Simulation summary

compound, space group, system, observed, functional, remark, result
TiZrCN, #160, -, -, AM05, -, DOS within ~0.2 eV of E_F 0.314 states/eV per atom; avg. Fermi velocity v_F 6.452 10⁵ m/s
Ge4N4OS, Cm, -, -, PBE+D3, -, calculated lowest direct bandgap 2.862 eV
HgZnSe2, #156, -, -, DFT (LDA), without LO-TO splitting, highest Γ-point phonon frequency 218 cm⁻¹
SiTi, #119, -, -, DFT-PBE, -, DOS within ~0.2 eV of E_F 0.416 states/eV per atom; avg. Fermi velocity v_F 3.857 10⁵ m/s
InSbSeTe2, #160, -0.75% axial strain in the [1-100] direction, -, PBE+D3(BJ), -, ΔE vs. the undeformed cell 0.277 meV/atom; applied uniaxial stress (σ > 0 for tension) -0.409 GPa
3R-MoS2, R3m, "+1.5% biaxial strain in the (0001) plane, other dimensions held", -, PBE+D3(BJ), -, average nearest-neighbor distance ⟨d_NN⟩ 2.410 Å; smallest first-neighbour distance of molybdenum 2.410 Å; maximum first-shell bond length around molybdenum 2.411 Å
CaZnO2, #166, -, -, MACE-MPA-0 (machine-learned potential), -, cell volume per atom 12.1 Å³ per atom
WMo3C4, #25, biaxially strained by +0.8% in the (001) plane, -, DFT-r2SCAN, -, cell volume per atom 10.5 Å³ per atom
Sr7CaTi8O24, Pm-3m, -0.5% biaxial strain in the (111) plane, -, PET-OMat-S (machine-learned potential), -, cell volume per atom 12.1 Å³ per atom
Rb3K3Au2O2, #115, -1.2% axial strain in the [110] direction, -, DFT-PBE, -, a 5.461 Å; c-axis lattice parameter 10.95 Å; ρ_calc 4.067 g/cc; average nearest-neighbor distance ⟨d_NN⟩ 2.933 Å; smallest first-neighbour distance of potassium 2.650 Å; maximum first-shell bond length around potassium 2.731 Å
carborundum, #194, -, "SiC (cubic, F-43m): smallest direct gap 6.0 eV (300 K)", DFT-PBE, -, calculated lowest direct bandgap 2.576 eV
MnFeAs, #129, +3% axial strain in the [110] direction, -, DFT-PBEsol, -, total magnetic moment per atom 0.00 μ_B/atom